HSE06+D3 gives calcium fluoride phosphate [P63/m, No. 176] a formation energy from the elements of -3.22 eV/atom. In the lab, it shows a formation enthalpy of -13548 kJ/mol for Ca10(PO4)6F2 (apatite, 298.15 K).